transition-state theory on r²SCAN+rVV10 predicts that the reaction HfI4 → HfI4* (between the inhibitors) at a full inhibitor layer of (dimethylamino)trimethylsilane (bound by SiMe3(NMe2) → SiC5H14N* + ½ H2; 2.0 per nm²) on bare W(110) (1.48 nm² cell, gas at 10 Pa) (remark: not checked against measurements; from a constrained structure, not a true saddle; other bonds change too; the inhibitors move aside, over an unknown barrier; the top may be a constrained point on the way into the layer; with estimated vibrations) has a lg(r_net / s⁻¹) per site, competing pathways excluded, T = 150 °C of 1.8, a lg(r_net / s⁻¹) per site, competing pathways excluded, T = 250 °C of 1.3 and a lg(r_net / s⁻¹) per site, competing pathways excluded, T = 350 °C of 1.0.